formula, symmetry, functional, result
Mg2Zn3STe4, Cm, DFT (PBE), mean atomic volume 29 Å³ per atom
rhombohedral HfNb₂VC₄, R3m, r2SCAN meta-GGA, lattice parameter a 3.147 angstrom; c 30.65 angstrom; mass per unit volume 8.780 g/cm3; avg. NN distance rNN 2.203 angstrom